Crystal	Space group	Functional	Formation energy from the elements [eV/atom]
hexagonal AuMo2N3	P-6m2	r2SCAN meta-GGA	-0.4
monoclinic NaLa6Hf10Se6S20	C2/m	r2SCAN meta-GGA	-2.0